Simulation summary

| formula | symmetry | functional | remark | computed band gap E$_{g}$ [eV] |
|---|---|---|---|---|
| orthorhombic MgFeF$_{4}$ | Cmmm | HSE | - | 3.88 |
| monoclinic CeIrH$_{4}$ | C2/c | HSE | - | 2.12 |
| trigonal HgGaSeCl | P3m1 | HSE | - | 1.61 |
| orthorhombic AuGeS | Pmn2$_{1}$ | HSE | - | 0.00 |
| monoclinic RbVOBr$_{4}$ | C2 | HSE | - | 1.95 |
| rhombohedral CdMoF$_{6}$ | R-3 | HSE | - | 2.27 |
| monoclinic Ca$_{2}$LaNbO$_{6}$ | P2$_{1}$/c | HSE | - | 4.84 |
| monoclinic ZrVSe$_{4}$ | C2/m | r2SCAN+rVV10 | - | 0.00 |
| monoclinic SrPd$_{2}$S$_{4}$ | P2$_{1}$/m | HSE | - | 1.72 |
| monoclinic K$_{3}$Pb$_{2}$ZrS$_{6}$ | C2/m | r2SCAN+rVV10 | - | 0.00 |
| trigonal RbKUCl$_{6}$ | P-31c | HSE | - | 3.33 |
| orthorhombic SrBiSe$_{3}$ | P2$_{1}$2$_{1}$2$_{1}$ | HSE | - | 0.94 |
| triclinic CsH$_{2}$I$_{3}$ | P-1 | r2SCAN+rVV10 | - | 3.82 |
| triclinic AgMg$_{2}$WO$_{6}$ | P1 | r²SCAN | - | 0.35 |
| monoclinic MgGa | C2/m | r²SCAN | - | 0.00 |
| trigonal Y$_{2}$HgI$_{6}$ | P-31m | HSE | - | 2.53 |
| C5H10Br2O2 | P21/c | HSE | - | 6.22 |
| monoclinic CuZn$_{3}$W$_{4}$O$_{16}$ | P2 | HSE | - | 3.13 |
| triclinic C$_{15}$H$_{15}$ClN$_{4}$O$_{4}$ | P-1 | HSE | - | 2.17 |
| VCr2B6 | P6/mmm | r²SCAN | - | 0.00 |
| orthorhombic ScPoBr | Pmmn | r2SCAN+rVV10 | - | 0.38 |
| cubic Fr$_{2}$RbPuCl$_{6}$ | Fm-3m | HSE | - | 3.77 |
| rhombohedral Ce$_{3}$Nd$_{5}$N$_{8}$ | R-3m | HSE | 4f levels left out | 0.00 |
| tetragonal Y$_{2}$Pd$_{5}$Si$_{2}$ | P4/mmm | r²SCAN | - | 0.00 |
| monoclinic Rb$_{2}$TbHoO$_{4}$ | P2/m | r²SCAN | 4f levels left out | 4.04 |
| monoclinic TaW | P2$_{1}$/m | r²SCAN | - | 0.00 |
| Cs2Cd2Te2Se | C2/m | HSE | - | 2.27 |
| Ho4Co3Ga16 | P4/mmm | r²SCAN | 4f levels left out | 0.00 |
| orthorhombic SrCaMnS$_{3}$ | Pnma | HSE | - | 3.08 |
| NaOCN | R3m | HSE | - | 5.96 |
| monoclinic BiBO$_{3}$ | P2$_{1}$/c | GW (G0W0 from r2SCAN) | - | 5.13 |
| Na2Li6PtO6 | R-3 | r²SCAN | - | 2.46 |